Task: estimate the RPBE result for the (010) surface of YTaO4 (yttrium tantalate) (space group P21/c) (4.9 Å film).
Answer: ionization potential 7.5 eV